Calculated properties

Compound, Symmetry, Case, Theory, Remark, A_iso(¹⁸¹Ta) [MHz]
monoclinic O2Zr, #14, "defect pair of substitutional Cl on the O site and substitutional Ta on the Zr site, charge 0, spin 1, on the O site with 3 Zr at a mean 2.09 Å, about C1 symmetry, nucleus: Ta with 6 O at 2.10 to 2.22 Å and 1 Cl at 2.36 Å, part of the defect and with the most spin", PBEsol on HSE06 geometries, "transition-metal guests' couplings missed their lab check; much of the isotropic part may be the PAW potential's error; the PAW potential made test molecules' isotropic parts too large; the orbital term is left out, and may be large; the isotropic part lacks core polarization", -202